First-principles data

Calculations on Al2Cu4La3 [C2/m] with r2SCAN meta-GGA yield a K0 of 69 GPa.